Calculated properties

We ran TM on the AuIn₂SnBi(112̄0) surface (P3m1, no. 156) (9.0 Å thick layer) and found that its work function is 4.05 eV.

When MoFe2Pt3 (P4/mmm) is calculated with DFT (PBEsol), the lattice constant a is 2.701 Å, the lattice constant c is 11.45 Å, the density is 15.76 g/cm³, the mean distance to the nearest neighbour is 2.672 Å and the shortest distance between two atoms is 2.653 Å.

When the AlB2-type CrB₂(101̄1) surface (P6/mmm, no. 191) (3.9 Å thick layer) is calculated with hybrid DFT (HSE06) (remark: doubtful), the work function is 5.13 eV. As measured, CrB2 (P6/mmm) has a work function of 3.1 eV (thermionic emission).

We ran PET-MAD-S 1.6 (machine-learned potential) on Zr incorporated on the Ta sublattice (Zr_Ta) (site 3 of 4) in Ta₂WAlC₂ (P3m1, no. 156) (1/16 substitution) and found that its substitution energy is -0.25 eV.

We ran PET-OMat-S (machine-learned potential) on the Ta₂AlO₆(0 0 1) surface (P4₂/mnm, no. 136) (13.4 Å thick layer) and found that its surface energy is 1.64 J/m2.

When the YSc₅P₆(0 1 0) surface (C2/m, no. 12) (11.3 Å thick layer) is calculated with DFT (r2SCAN), the surface energy is 1.67 J/m2.

We ran DFT (PBEsol) on VPd2NiGe2 (P21/m) and found that its volume is 13.8 Å³/atom.

We ran DFT (r2SCAN) on Ti₂RuAl₃ (P6₃/mmc, no. 194) and found that its density of states within about 0.4 eV of the Fermi level is 0.831 states/eV per atom.

When HfTaAg (P4/nmm, no. 129) is calculated with DFT (PBEsol), the energy of formation is -0.07 eV/atom.

When a neutral As-on-Sb antisite defect (As_Sb) in In₄PAs₂Sb (I4̄, no. 82) (32-atom supercell) is calculated with DFT (r2SCAN), the mean outward shift of the defect site's first shell of neighbours is -0.123 Å and the largest shift of a host atom is 0.124 Å.

When a neutral Ni-on-Ge antisite defect (Ni_Ge) (next to 3 Co and 7 Ni) in CoNiGe (Pmc2₁, no. 26) (24-atom supercell, elemental reference states) is calculated with DFT (r2SCAN) (remark: doubtful), the defect formation energy is 0.42 eV.

When Cl incorporated on the O sublattice (Cl_O) (site 2 of 3) in Sr₂ScNbO₆ (P2₁/c, no. 14) (1/24 substitution) is calculated with hybrid DFT (HSE06) (remark: doubtful), the net spin moment of the cell is 0.250 μB and the largest spin moment on one atom is 0.058 μB.

When a neutral O interstitial in Sc2HfZr4Ti (P4/mmm) (32-atom cell, from the pure elements) is calculated with r2SCAN+D3(BJ)-ATM, the defect formation energy is -6.27 eV.

When the (10-10) surface of Sc3NiAu2 (P-3m1) (4.0 Å film) is calculated with mTASK, the work function is 2.23 eV.

When Zn substituting for Ni (site 2 of 2) in ScSbNi2O6 (R3) (1 in 8) is calculated with DFT (r2SCAN), the net spin moment of the cell is 2 μB and the largest spin moment on one atom is 1.629 μB.

We ran DFT (LDA) on the (11-20) surface of Ca4MgTe5 (R-3m) (8.8 Å film) and found that its ionization energy is 4.73 eV.